Computed values

trigonal Cd₂ZnF₆ [P3̄m1, #164] was studied in PBE0@PBE, where its calculated smallest direct gap equals 6.525 eV.
A two-dimensional structure of SbI₂ was studied in GGA-PBEsol, where its DOS within ~0.2 eV of EF equals 0.449 states/eV per atom.